When Fe6Ge5 [#12] is calculated with r²SCAN, the magnetisation is 1.02 T and the spin polarisation at Fermi level is -28 %.
We ran r²SCAN on FeRhPdPt [I-4m2] and found that its magnetisation is 1.06 T and its spin polarisation at Fermi level is -29 %.
We ran r²SCAN+U+rVV10 on FeP5O15 [P21/m] and found that its magnetisation is 0.28 T.
We ran r²SCAN on Zr11Os4 [#225] and found that its magnetisation is 0.004 T and its spin polarisation at Fermi level is -6 %.